Within r2SCAN, a (10-16)-oriented surface of Sc4SbS3 (P63/mmc) is found to have a surface formation energy of 0.94 J/m².
A (10-12)-oriented surface of Er5Pt3 (P63/mcm) was studied in r2SCAN, where its surface formation energy equals 1.01 J/m².
Within r2SCAN, the (110) surface of Sc20O19 (I4/m) is found to have a surface formation energy of 1.36 J/m².
Within r2SCAN, the (110) surface of NdB6 (Pm-3m) is found to have a surface formation energy of 1.84 J/m².